r2SCAN predicts that Ni<sub>3</sub>VTe<sub>4</sub> in P-43m, cubic has a colour CIELAB (L*) of 69, a colour CIELAB (a*) of 13, a colour CIELAB (b*) of -1 and a colour CIELAB (C*) of 14.

r2SCAN predicts that Mg<sub>2</sub>CuAu<sub>9</sub> in P4/mmm, tetragonal has a colour CIELAB (L*) of 82, a colour CIELAB (a*) of 17, a colour CIELAB (b*) of 10 and a colour CIELAB (C*) of 19.

r2SCAN predicts that TiAgB in R3m, rhombohedral has a colour CIELAB (L*) of 78, a colour CIELAB (a*) of -2, a colour CIELAB (b*) of 15 and a colour CIELAB (C*) of 15.

r2SCAN predicts that ScIrIn<sub>2</sub> in Cmcm, orthorhombic has a colour CIELAB (L*) of 77, a colour CIELAB (a*) of 0.00, a colour CIELAB (b*) of -2 and a colour CIELAB (C*) of 2.

r2SCAN gives BaZn<sub>3</sub>As<sub>3</sub> in Pm-3n, cubic a colour CIELAB (L*) of 61, a colour CIELAB (a*) of 0.00, a colour CIELAB (b*) of -13 and a colour CIELAB (C*) of 13.

r2SCAN gives CaIrZn<sub>3</sub> in Cmcm, orthorhombic a colour CIELAB (L*) of 77, a colour CIELAB (a*) of 1, a colour CIELAB (b*) of 1 and a colour CIELAB (C*) of 1.

r2SCAN predicts that L12 TaRh<sub>3</sub> has a colour CIELAB (L*) of 83, a colour CIELAB (a*) of 0.00, a colour CIELAB (b*) of 2 and a colour CIELAB (C*) of 2.

r2SCAN gives Ca<sub>3</sub>MgPt<sub>3</sub> in Cmcm, orthorhombic a colour CIELAB (L*) of 73, a colour CIELAB (a*) of 6, a colour CIELAB (b*) of 11 and a colour CIELAB (C*) of 12.

r2SCAN predicts that LaIrGe in I4<sub>1</sub>md, tetragonal has a colour CIELAB (L*) of 77, a colour CIELAB (a*) of 0.00, a colour CIELAB (b*) of 4 and a colour CIELAB (C*) of 4.

r2SCAN predicts that Cu<sub>6</sub>Zn<sub>2</sub>Al in C2/m, monoclinic has a colour CIELAB (L*) of 83, a colour CIELAB (a*) of 13, a colour CIELAB (b*) of 7 and a colour CIELAB (C*) of 15.

r2SCAN gives UTc2Cu in P4/mmm a colour CIELAB (L*) of 84, a colour CIELAB (a*) of -1, a colour CIELAB (b*) of 2 and a colour CIELAB (C*) of 2.

r2SCAN predicts that AgAl<sub>8</sub> in I4/mmm, tetragonal has a colour CIELAB (L*) of 94, a colour CIELAB (a*) of 0.00, a colour CIELAB (b*) of -1 and a colour CIELAB (C*) of 1.